Computed values

At the r²SCAN level, Sc$_5$Ag$_3$ (P6$_3$/mcm, No. 193) shows an intensity reflection coefficient at 450 nm of 49 %, an intensity reflection coefficient at 550 nm of 50 %, an intensity reflection coefficient at 633 nm of 56 % and an intensity reflection coefficient at 650 nm of 57 %.

At the r²SCAN level, Cu$_2$SiS$_3$ (Fdd2, No. 43) shows a mean Bader charge on copper atoms of 0.55 e, a mean Bader charge on silicon atoms of 2.56 e and a mean Bader charge on sulfur atoms of -1.22 e.